First-principles data

HSE06 run on zinc blende SiC, gold at the silicon position (AuSi), most stable configuration of each charge state (remark: the spin is unsure; not checked against measurements) finished: change in charged-state formation energy at E_F = VBM, q = +1, hydrostatic ΔV/V = -1.5% = 175 meV, change in charged-state formation energy at E_F = VBM, q = +1, hydrostatic ΔV/V = +1.5% = -170 meV, E_f(ε) − E_f(0) for charge state q = +1 with E_F at the VBM, biaxial strain ε = -2% in the (001) plane, most favorable orientation = 305 meV, E_f(ε) − E_f(0) for charge state q = +1 with E_F at the VBM, biaxial strain ε = +2% in the (001) plane, most favorable orientation = -296 meV, E_form(ε = -1%) − E_form(ε = 0), uniaxial σ ∥ [110], q = +1, E_F = E_V, lowest-energy orientation = 94 meV, E_form(ε = +1%) − E_form(ε = 0), uniaxial σ ∥ [110], q = +1, E_F = E_V, lowest-energy orientation = -75 meV
HSE06 run on Ge, carbon–nitrogen complex (CGe–NGe), most stable configuration of each charge state finished: change in charged-state formation energy at E_F = VBM, q = -2, hydrostatic ΔV/V = -1.5% = -102 meV, change in charged-state formation energy at E_F = VBM, q = -2, hydrostatic ΔV/V = +1.5% = 79 meV, E_f(ε) − E_f(0) for charge state q = -2 with E_F at the VBM, biaxial strain ε = -2% in the (001) plane, most favorable orientation = -684 meV, E_f(ε) − E_f(0) for charge state q = -2 with E_F at the VBM, biaxial strain ε = +2% in the (001) plane, most favorable orientation = -406 meV, E_form(ε = -1%) − E_form(ε = 0), uniaxial σ ∥ [110], q = -2, E_F = E_V, lowest-energy orientation = -324 meV, E_form(ε = +1%) − E_form(ε = 0), uniaxial σ ∥ [110], q = -2, E_F = E_V, lowest-energy orientation = -138 meV
HSE06 run on monoclinic ZrO2, aluminum–nitrogen complex (AlZr–NO), most stable configuration of each charge state (remark: the supercell may bias an open shell's anisotropy; not checked against measurements) finished: change in charged-state formation energy at E_F = VBM, q = +3, hydrostatic ΔV/V = -1.5% = 11 meV, change in charged-state formation energy at E_F = VBM, q = +3, hydrostatic ΔV/V = +1.5% = -72 meV, E_form(ε_biax = -2%) − E_form(ε_biax = 0), (001) plane, q = +3, E_F = E_V = -77 meV, E_form(ε_biax = +2%) − E_form(ε_biax = 0), (001) plane, q = +3, E_F = E_V = -167 meV, ΔE_f (q = +3, E_F = E_VBM) at -1% strain under uniaxial stress along [100] = -28 meV, ΔE_f (q = +3, E_F = E_VBM) at +1% strain under uniaxial stress along [100] = -2 meV
HSE06 run on wurtzite ZnO (space group P63mc), Ag on Zn's site next to S on O's site, in its lowest form at each charge (remark: not checked against measurements) finished: change in charged-state formation energy at E_F = VBM, q = -1, hydrostatic ΔV/V = -1.5% = 237 meV, change in charged-state formation energy at E_F = VBM, q = -1, hydrostatic ΔV/V = +1.5% = -234 meV, E_form(ε_biax = -2%) − E_form(ε_biax = 0), (001) plane, q = -1, E_F = E_V = 275 meV, E_form(ε_biax = +2%) − E_form(ε_biax = 0), (001) plane, q = -1, E_F = E_V = -332 meV, E_form(ε = -1%) − E_form(ε = 0), uniaxial σ ∥ [100], q = -1, E_F = E_V, lowest-energy orientation = 19 meV, E_form(ε = +1%) − E_form(ε = 0), uniaxial σ ∥ [100], q = -1, E_F = E_V, lowest-energy orientation = -70 meV
HSE06 run on c-BAs, arsenic–beryllium complex (AsB–BeB), most stable configuration of each charge state (remark: not checked against measurements) finished: change in charged-state formation energy at E_F = VBM, q = -1, hydrostatic ΔV/V = -1.5% = 313 meV, change in charged-state formation energy at E_F = VBM, q = -1, hydrostatic ΔV/V = +1.5% = -309 meV, E_f(ε) − E_f(0) for charge state q = -1 with E_F at the VBM, biaxial strain ε = -2% in the (001) plane, most favorable orientation = 435 meV, E_f(ε) − E_f(0) for charge state q = -1 with E_F at the VBM, biaxial strain ε = +2% in the (001) plane, most favorable orientation = -910 meV, E_form(ε = -1%) − E_form(ε = 0), uniaxial σ ∥ [110], q = -1, E_F = E_V, lowest-energy orientation = 36 meV, E_form(ε = +1%) − E_form(ε = 0), uniaxial σ ∥ [110], q = -1, E_F = E_V, lowest-energy orientation = -270 meV
HSE06 run on ZnSe, silver at the zinc position (AgZn), most stable configuration of each charge state (remark: not checked against measurements) finished: hydrostatic strain-induced shift in formation energy for charge state q = 0 at ΔV/V = -1.5% = 39 meV, hydrostatic strain-induced shift in formation energy for charge state q = 0 at ΔV/V = +1.5% = -38 meV, ΔE_f at -2% biaxial strain in the (001) plane, lowest-energy defect orientation, q = 0 = -17 meV, ΔE_f at +2% biaxial strain in the (001) plane, lowest-energy defect orientation, q = 0 = -141 meV, formation energy at -1% strain under [110] uniaxial stress relative to the unstrained crystal, charge state 0, energetically most favourable orientation = -24 meV, formation energy at +1% strain under [110] uniaxial stress relative to the unstrained crystal, charge state 0, energetically most favourable orientation = -36 meV
HSE06 run on GaAs, zirconium at the gallium position (ZrGa), most stable configuration of each charge state finished: change in charged-state formation energy at E_F = VBM, q = +1, hydrostatic ΔV/V = -1.5% = 98 meV, change in charged-state formation energy at E_F = VBM, q = +1, hydrostatic ΔV/V = +1.5% = -94 meV, E_f(ε) − E_f(0) for charge state q = +1 with E_F at the VBM, biaxial strain ε = -2% in the (001) plane, most favorable orientation = 215 meV, E_f(ε) − E_f(0) for charge state q = +1 with E_F at the VBM, biaxial strain ε = +2% in the (001) plane, most favorable orientation = -18 meV, E_form(ε = -1%) − E_form(ε = 0), uniaxial σ ∥ [110], q = +1, E_F = E_V, lowest-energy orientation = 92 meV, E_form(ε = +1%) − E_form(ε = 0), uniaxial σ ∥ [110], q = +1, E_F = E_V, lowest-energy orientation = -5 meV
HSE06 run on baddeleyite-type HfO2, silicon–tungsten complex (SiHf–WHf), most stable configuration of each charge state (remark: not checked against measurements) finished: change in charged-state formation energy at E_F = VBM, q = +2, hydrostatic ΔV/V = -1.5% = -142 meV, change in charged-state formation energy at E_F = VBM, q = +2, hydrostatic ΔV/V = +1.5% = 103 meV, E_form(ε_biax = -2%) − E_form(ε_biax = 0), (001) plane, q = +2, E_F = E_V = -609 meV, E_form(ε_biax = +2%) − E_form(ε_biax = 0), (001) plane, q = +2, E_F = E_V = 200 meV, ΔE_f (q = +2, E_F = E_VBM) at -1% strain under uniaxial stress along [100] = -83 meV, ΔE_f (q = +2, E_F = E_VBM) at +1% strain under uniaxial stress along [100] = 72 meV
HSE06 run on rhombohedral LaAlO3 (space group R-3c), N on O's site next to a vacancy of Al, in its lowest form at each charge (remark: rough, as the host's stress is far from linear; the pair may not be bound; the supercell may bias an open shell's anisotropy; not checked against measurements) finished: change in charged-state formation energy at E_F = VBM, q = -3, hydrostatic ΔV/V = -1.5% = 209 meV, change in charged-state formation energy at E_F = VBM, q = -3, hydrostatic ΔV/V = +1.5% = -223 meV, E_form(ε_biax = +2%) − E_form(ε_biax = 0), (001) plane, q = -3, E_F = E_V = -840 meV, E_form(ε = -1%) − E_form(ε = 0), uniaxial σ ∥ [100], q = -3, E_F = E_V, lowest-energy orientation = -231 meV, E_form(ε = +1%) − E_form(ε = 0), uniaxial σ ∥ [100], q = -3, E_F = E_V, lowest-energy orientation = -158 meV
HSE06 run on c-In2O3, carbon–molybdenum complex (CO–MoIn), most stable configuration of each charge state (remark: not checked against measurements) finished: change in charged-state formation energy at E_F = VBM, q = +3, hydrostatic ΔV/V = -1.5% = 80 meV, change in charged-state formation energy at E_F = VBM, q = +3, hydrostatic ΔV/V = +1.5% = -91 meV, E_f(ε) − E_f(0) for charge state q = +3 with E_F at the VBM, biaxial strain ε = -2% in the (001) plane, most favorable orientation = 39 meV, E_f(ε) − E_f(0) for charge state q = +3 with E_F at the VBM, biaxial strain ε = +2% in the (001) plane, most favorable orientation = -143 meV, E_form(ε = -1%) − E_form(ε = 0), uniaxial σ ∥ [110], q = +3, E_F = E_V, lowest-energy orientation = -4 meV, E_form(ε = +1%) − E_form(ε = 0), uniaxial σ ∥ [110], q = +3, E_F = E_V, lowest-energy orientation = -61 meV
HSE06 run on anatase TiO2 (space group I41/amd), magnesium–yttrium complex (MgTi–YTi), most stable configuration of each charge state (remark: not checked against measurements) finished: change in charged-state formation energy at E_F = VBM, q = -1, hydrostatic ΔV/V = -1.5% = 391 meV, E_form(ε_biax = -2%) − E_form(ε_biax = 0), (001) plane, q = -1, E_F = E_V = 319 meV, E_form(ε = -1%) − E_form(ε = 0), uniaxial σ ∥ [100], q = -1, E_F = E_V, lowest-energy orientation = 63 meV
HSE06 run on α-quartz SiO2, magnesium–tin complex (MgSi–SnSi), most stable configuration of each charge state (remark: the supercell may bias an open shell's anisotropy; not checked against measurements) finished: change in charged-state formation energy at E_F = VBM, q = -1, hydrostatic ΔV/V = -1.5% = 54 meV, change in charged-state formation energy at E_F = VBM, q = -1, hydrostatic ΔV/V = +1.5% = -50 meV, E_form(ε_biax = -2%) − E_form(ε_biax = 0), (001) plane, q = -1, E_F = E_V = 229 meV, E_form(ε_biax = +2%) − E_form(ε_biax = 0), (001) plane, q = -1, E_F = E_V = -226 meV, E_form(ε = -1%) − E_form(ε = 0), uniaxial σ ∥ [100], q = -1, E_F = E_V, lowest-energy orientation = 31 meV, E_form(ε = +1%) − E_form(ε = 0), uniaxial σ ∥ [100], q = -1, E_F = E_V, lowest-energy orientation = -95 meV
HSE06 run on MgO, gallium–sodium complex (GaMg–NaMg), most stable configuration of each charge state (remark: the pair may not be bound; not checked against measurements) finished: change in charged-state formation energy at E_F = VBM, q = -2, hydrostatic ΔV/V = -1.5% = 339 meV, change in charged-state formation energy at E_F = VBM, q = -2, hydrostatic ΔV/V = +1.5% = -333 meV, E_f(ε) − E_f(0) for charge state q = -2 with E_F at the VBM, biaxial strain ε = -2% in the (001) plane, most favorable orientation = 524 meV, E_f(ε) − E_f(0) for charge state q = -2 with E_F at the VBM, biaxial strain ε = +2% in the (001) plane, most favorable orientation = -649 meV, E_form(ε = -1%) − E_form(ε = 0), uniaxial σ ∥ [110], q = -2, E_F = E_V, lowest-energy orientation = 61 meV, E_form(ε = +1%) − E_form(ε = 0), uniaxial σ ∥ [110], q = -2, E_F = E_V, lowest-energy orientation = -254 meV
HSE06 run on beta-Ga2O3 (space group C2/m), Be on Ga's site next to Li on Ga's site, in its lowest form at each charge (remark: not checked against measurements) finished: change in charged-state formation energy at E_F = VBM, q = -1, hydrostatic ΔV/V = -1.5% = 0 meV, change in charged-state formation energy at E_F = VBM, q = -1, hydrostatic ΔV/V = +1.5% = -19 meV, E_form(ε_biax = -2%) − E_form(ε_biax = 0), (001) plane, q = -1, E_F = E_V = -75 meV, E_form(ε_biax = +2%) − E_form(ε_biax = 0), (001) plane, q = -1, E_F = E_V = -192 meV, ΔE_f (q = -1, E_F = E_VBM) at -1% strain under uniaxial stress along [100] = -14 meV, ΔE_f (q = -1, E_F = E_VBM) at +1% strain under uniaxial stress along [100] = 2 meV
HSE06 run on beta-Si3N4 (space group P63/m), magnesium–phosphorus complex (MgSi–PSi), most stable configuration of each charge state (remark: the supercell may bias an open shell's anisotropy; not checked against measurements) finished: hydrostatic strain-induced shift in formation energy for charge state q = 0 at ΔV/V = -1.5% = 152 meV, hydrostatic strain-induced shift in formation energy for charge state q = 0 at ΔV/V = +1.5% = -155 meV, change in defect formation energy at -2% biaxial strain in the (001) plane for charge state 0 = 263 meV, change in defect formation energy at +2% biaxial strain in the (001) plane for charge state 0 = -357 meV, formation energy at -1% strain under [100] uniaxial stress relative to the unstrained crystal, charge state 0, energetically most favourable orientation = 8 meV, formation energy at +1% strain under [100] uniaxial stress relative to the unstrained crystal, charge state 0, energetically most favourable orientation = -79 meV
HSE06 run on A-type La2O3, fluorine–vacancy complex (FO–VO), most stable configuration of each charge state (remark: the supercell may bias an open shell's anisotropy; not checked against measurements) finished: change in charged-state formation energy at E_F = VBM, q = -1, hydrostatic ΔV/V = -1.5% = 68 meV, change in charged-state formation energy at E_F = VBM, q = -1, hydrostatic ΔV/V = +1.5% = -82 meV, E_form(ε_biax = -2%) − E_form(ε_biax = 0), (001) plane, q = -1, E_F = E_V = 156 meV, E_form(ε_biax = +2%) − E_form(ε_biax = 0), (001) plane, q = -1, E_F = E_V = -320 meV, E_form(ε = -1%) − E_form(ε = 0), uniaxial σ ∥ [100], q = -1, E_F = E_V, lowest-energy orientation = -36 meV, E_form(ε = +1%) − E_form(ε = 0), uniaxial σ ∥ [100], q = -1, E_F = E_V, lowest-energy orientation = -46 meV
HSE06 run on cubic Y2O3 (space group Ia-3), germanium–germanium complex (GeY–GeY), most stable configuration of each charge state (remark: not checked against measurements) finished: change in charged-state formation energy at E_F = VBM, q = +2, hydrostatic ΔV/V = -1.5% = -284 meV, change in charged-state formation energy at E_F = VBM, q = +2, hydrostatic ΔV/V = +1.5% = 256 meV, E_f(ε) − E_f(0) for charge state q = +2 with E_F at the VBM, biaxial strain ε = -2% in the (001) plane, most favorable orientation = -498 meV, E_f(ε) − E_f(0) for charge state q = +2 with E_F at the VBM, biaxial strain ε = +2% in the (001) plane, most favorable orientation = 255 meV, E_form(ε = -1%) − E_form(ε = 0), uniaxial σ ∥ [110], q = +2, E_F = E_V, lowest-energy orientation = -110 meV, E_form(ε = +1%) − E_form(ε = 0), uniaxial σ ∥ [110], q = +2, E_F = E_V, lowest-energy orientation = -5 meV
HSE06 run on zinc-blende GaSb (space group F-43m), Be on Ga's site, in its lowest form at each charge (remark: not checked against measurements) finished: change in charged-state formation energy at E_F = VBM, q = -1, hydrostatic ΔV/V = -1.5% = -87 meV, change in charged-state formation energy at E_F = VBM, q = -1, hydrostatic ΔV/V = +1.5% = 81 meV, E_form(ε_biax = -2%) − E_form(ε_biax = 0), (001) plane, q = -1, E_F = E_V = -217 meV, E_form(ε_biax = +2%) − E_form(ε_biax = 0), (001) plane, q = -1, E_F = E_V = -18 meV, ΔE_f (q = -1, E_F = E_VBM) at -1% strain under uniaxial stress along [110] = -93 meV, ΔE_f (q = -1, E_F = E_VBM) at +1% strain under uniaxial stress along [110] = -3 meV
HSE06 run on ordered Hf0.5Zr0.5O2 (space group Pc), strontium–vacancy complex (SrHf–VO), chemically ordered alloy, most stable configuration at every charge state (remark: the supercell may bias an open shell's anisotropy; not checked against measurements) finished: change in charged-state formation energy at E_F = VBM, q = -1, hydrostatic ΔV/V = -1.5% = 194 meV, change in charged-state formation energy at E_F = VBM, q = -1, hydrostatic ΔV/V = +1.5% = -193 meV, E_form(ε_biax = -2%) − E_form(ε_biax = 0), (001) plane, q = -1, E_F = E_V = 246 meV, E_form(ε_biax = +2%) − E_form(ε_biax = 0), (001) plane, q = -1, E_F = E_V = -289 meV, ΔE_f (q = -1, E_F = E_VBM) at -1% strain under uniaxial stress along [100] = 29 meV, ΔE_f (q = -1, E_F = E_VBM) at +1% strain under uniaxial stress along [100] = -34 meV
HSE06 run on sapphire (Al2O3), carbon–zinc complex (CO–ZnAl), most stable configuration of each charge state (remark: the supercell may bias an open shell's anisotropy; not checked against measurements) finished: change in charged-state formation energy at E_F = VBM, q = +2, hydrostatic ΔV/V = -1.5% = 266 meV, change in charged-state formation energy at E_F = VBM, q = +2, hydrostatic ΔV/V = +1.5% = -269 meV, E_form(ε_biax = -2%) − E_form(ε_biax = 0), (001) plane, q = +2, E_F = E_V = 738 meV, E_form(ε_biax = +2%) − E_form(ε_biax = 0), (001) plane, q = +2, E_F = E_V = -370 meV, E_form(ε = -1%) − E_form(ε = 0), uniaxial σ ∥ [100], q = +2, E_F = E_V, lowest-energy orientation = 46 meV, E_form(ε = +1%) − E_form(ε = 0), uniaxial σ ∥ [100], q = +2, E_F = E_V, lowest-energy orientation = -148 meV
HSE06 run on wurtzite AlN (space group P63mc), Be on Al's site next to Zn on Al's site, in its lowest form at each charge (remark: the pair may not be bound; not checked against measurements) finished: change in charged-state formation energy at E_F = VBM, q = -2, hydrostatic ΔV/V = -1.5% = 9 meV, change in charged-state formation energy at E_F = VBM, q = -2, hydrostatic ΔV/V = +1.5% = -16 meV, E_form(ε_biax = -2%) − E_form(ε_biax = 0), (001) plane, q = -2, E_F = E_V = 344 meV, E_form(ε_biax = +2%) − E_form(ε_biax = 0), (001) plane, q = -2, E_F = E_V = -435 meV, E_form(ε = -1%) − E_form(ε = 0), uniaxial σ ∥ [100], q = -2, E_F = E_V, lowest-energy orientation = 74 meV, E_form(ε = +1%) − E_form(ε = 0), uniaxial σ ∥ [100], q = -2, E_F = E_V, lowest-energy orientation = -81 meV
HSE06 run on CuAu-I ordered InGaAs2 (space group P-4m2), C on As's site next to Te on As's site, an ordered alloy, in its lowest form at each charge (remark: not checked against measurements) finished: hydrostatic strain-induced shift in formation energy for charge state q = 0 at ΔV/V = -1.5% = -101 meV, hydrostatic strain-induced shift in formation energy for charge state q = 0 at ΔV/V = +1.5% = 96 meV, change in defect formation energy at -2% biaxial strain in the (001) plane for charge state 0 = -120 meV, change in defect formation energy at +2% biaxial strain in the (001) plane for charge state 0 = 104 meV, formation energy at -1% strain under uniaxial stress along [100] (tetragonal axes) relative to the unstrained crystal, charge state 0, energetically most favourable orientation = -33 meV, formation energy at +1% strain under uniaxial stress along [100] (tetragonal axes) relative to the unstrained crystal, charge state 0, energetically most favourable orientation = 21 meV
HSE06 run on zinc blende Si0.5Ge0.5, tungsten at the silicon position (WSi), chemically ordered alloy, most stable configuration at every charge state (remark: not checked against measurements) finished: hydrostatic strain-induced shift in formation energy for charge state q = 0 at ΔV/V = -1.5% = 60 meV, hydrostatic strain-induced shift in formation energy for charge state q = 0 at ΔV/V = +1.5% = -58 meV, ΔE_f at -2% biaxial strain in the (001) plane, lowest-energy defect orientation, q = 0 = 85 meV, ΔE_f at +2% biaxial strain in the (001) plane, lowest-energy defect orientation, q = 0 = -113 meV, formation energy at -1% strain under [110] uniaxial stress relative to the unstrained crystal, charge state 0, energetically most favourable orientation = 22 meV, formation energy at +1% strain under [110] uniaxial stress relative to the unstrained crystal, charge state 0, energetically most favourable orientation = -27 meV
HSE06 run on cubic Sc2O3 (space group Ia-3), F on O's site next to Zr on Sc's site, in its lowest form at each charge (remark: not checked against measurements) finished: hydrostatic strain-induced shift in formation energy for charge state q = 0 at ΔV/V = -1.5% = 124 meV, hydrostatic strain-induced shift in formation energy for charge state q = 0 at ΔV/V = +1.5% = -124 meV, ΔE_f at -2% biaxial strain in the (001) plane, lowest-energy defect orientation, q = 0 = 182 meV, ΔE_f at +2% biaxial strain in the (001) plane, lowest-energy defect orientation, q = 0 = -202 meV, formation energy at -1% strain under [110] uniaxial stress relative to the unstrained crystal, charge state 0, energetically most favourable orientation = 15 meV, formation energy at +1% strain under [110] uniaxial stress relative to the unstrained crystal, charge state 0, energetically most favourable orientation = -52 meV